clean surface of Al2O3 in the amorphous phase, F atom (in F5W; bonded to W, and to Al of the surface; F-W 2.12 Å, F-surface Al 1.78 Å) of reacted WF6 (split into F5W (on Al and O) and F (on Al)), adsorbed at a surface density of 0.90 × 10¹⁴ per cm²
functional: r2SCAN ΔSCF on r2SCAN+rVV10 geometries
remark: not checked against measurements; one small patch, and a learned potential made the glass; other products may be lower
initial-state part of the F 1s shift (relative to F bonded to W in gaseous WF6): -0.16 eV

hydroxyl-terminated monoclinic HfO2 (-111) (terminal OH: 2.3 nm⁻², bridging OH: 2.3 nm⁻², H2O: 2.3 nm⁻²), F atom (bonded to Mo; accepting an H bond from O) of intact adsorbed MoF6, adsorbed at a surface density of 0.76 × 10¹⁴ per cm²
functional: r2SCAN ΔSCF on r2SCAN+rVV10 geometries
remark: not checked against measurements; a bond of the surface opens
initial-state part of the F 1s shift (relative to F bonded to Mo in gaseous MoF6): -1.38 eV

clean hexagonal La2O3(0001), F atom (bonded to 2 La of the surface) of reacted F2 (split into 2 × F (on La)), adsorbed at a surface density of 0.83 × 10¹⁴ per cm²
functional: r2SCAN ΔSCF on r2SCAN+rVV10 geometries
remark: not checked against measurements; other products may be lower
initial-state part of the F 1s shift (relative to F bonded to F in gaseous F2): -5.44 eV